Simulation summary

Si(100)-(2×1), with one H on each dimer atom, etch step (*Si)2(*SiH)SiF + HF(g) + H2O(g) → (*Si)(*SiH)SiF2 + *SiH + H2O(g) (HF breaking the Si-Si back bond, with H2O as the proton's relay; doped with P; P in place of a subsurface Si, two bonds from the site), 1.18 nm² cell
functional: r²SCAN+rVV10
remark: this method missed its lab check on barriers; for very heavy doping, and the dopant's effect is uncertain by about 0.1 eV
reverse barrier (from the adsorbed products): 0.97 eV